{"compound": "rocksalt MgO", "system": "defect pair of an oxygen monovacancy and a sodium atom occupying a magnesium lattice site, charge -1, atom: Na with 5 O at 2.22 to 2.24 Å, part of the defect", "method": "r2SCAN ΔSCF", "remark": "such values missed their lab check, which had only other elements", "ΔEB(Na 1s) relative to Na_Mg (q = -1) [eV]": -0.18, "initial-state term of ΔEB(Na 1s) (reference: Na on the Mg site, defect charge -1) [eV]": 0.14, "final-state contribution to the Na 1s core-level shift relative to Na on the Mg site in charge state -1 [eV]": -0.32}